Calculated properties

AuCd2GaO4 in Aem2, orthorhombic / HSE06 hybrid DFT / calculated E_gap 0.00 eV
Au2SeSO8 in P-4, tetragonal / LAK / calculated E_gap 0.00 eV
K2HSBr in P21/m, (010) surface, 9.6 Å film / HSE06 hybrid DFT / calculated E_gap 4.09 eV
Au5Ag4Ge in P4/mmm, tetragonal / HSE06 hybrid DFT / calculated E_gap 0.00 eV
Co2Ni8Zn in C2/m, monoclinic / HISS / calculated E_gap 0.00 eV
CsKNa2Te2 in P2_1/m, monoclinic / LAK / calculated E_gap 2.58 eV
Pt5Al in Cmmm, (010) surface, 17.5 Å film / r2SCAN+SOC / calculated E_gap 0.00 eV
Sr2Cu in I4/mcm, tetragonal / HISS / calculated E_gap 0.00 eV
Hf4O in Fdd2, orthorhombic / r2SCAN meta-GGA / calculated E_gap 0.00 eV
Nb8Fe in Fmmm, (010) surface, 9.7 Å film / HSE06 hybrid DFT / calculated E_gap 0.00 eV
Ag4TeO5 in I4/m, tetragonal, (001)-oriented surface, 7.8 Å film / rev-vdW-DF2 / calculated E_gap 0.26 eV
ZrAu2, (110) film, about 10 Å thick, with Ag for the outermost Au / WC / calculated E_gap 0.00 eV
MgBeZn2O4 in I-42m, tetragonal, (100)-oriented surface, 6.6 Å film / r2SCAN meta-GGA / calculated E_gap 0.94 eV
BaSrHfS4 in P21/m / mTASK / calculated E_gap 4.21 eV
BaMgAsH in P3m1, trigonal, (11-20)-oriented surface, 9.0 Å film / DFT-LDA / calculated E_gap 1.65 eV
BeHgS2 in R3m, rhombohedral, (11-20)-oriented surface, 7.5 Å film / HSE06 hybrid DFT / calculated E_gap 2.62 eV
RhPoAt in C2/m, monoclinic / TASK / calculated E_gap 0.23 eV
Cd2HgSeTe2 in Cmc2_1, orthorhombic, (010)-oriented surface, 7.8 Å film / HSE12 / calculated E_gap 2.15 eV
MoPt3Pd3 in P6_3/m, hexagonal, (0001)-oriented surface, 6.7 Å film / r2SCAN+rVV10 / calculated E_gap 0.00 eV
HfTa3WC5 in I4mm, tetragonal, (110)-oriented surface, 8.9 Å film / DFT (PBEsol) / calculated E_gap 0.00 eV
Zr2Rh2Au in P4/mbm, tetragonal, (100)-oriented surface, 3.7 Å film / HSE06 hybrid DFT / calculated E_gap 0.00 eV
ZrNiBi in Cmcm, sheet, 1 layer / HSE06+D3(BJ) / calculated E_gap 0.00 eV
Pd6CuZn2 in Fmmm / HSEsol / calculated E_gap 0.00 eV
Ta4SnC2P, (11-20) film, about 8 Å thick (on the ordered crystal's own axes), with Ge for the outermost Sn / HSE03 / calculated E_gap 0.00 eV
CdHg2STe2 in Imm2, orthorhombic, (100)-oriented surface, 6.7 Å film / HSE06 hybrid DFT / calculated E_gap 1.27 eV
MoPd2 in R-3m, rhombohedral / HSE06 hybrid DFT / calculated E_gap 0.00 eV
MgIr2Sn2, (10-10) film, about 12 Å thick (on the ordered crystal's own axes) / r2SCAN meta-GGA / calculated E_gap 0.00 eV
MnRhAs in P63mc, (11-20) surface, 8.1 Å film / HSE06 hybrid DFT / calculated E_gap 0.00 eV
RhPt4Al5 in P4/m, tetragonal, (101)-oriented surface, 5.6 Å film / r2SCAN meta-GGA / calculated E_gap 0.00 eV
beta-BaZrF6, (110)-oriented surface, 6.3 Å film / HSE06 hybrid DFT / calculated E_gap 8.51 eV
SrCaMgP2, (110) film, about 8 Å thick (on the ordered crystal's own axes), with Hg for the outermost Ca / HSE06 hybrid DFT / calculated E_gap 1.50 eV
Ta8Ru in I4/mmm, tetragonal / HSE06 hybrid DFT / calculated E_gap 0.00 eV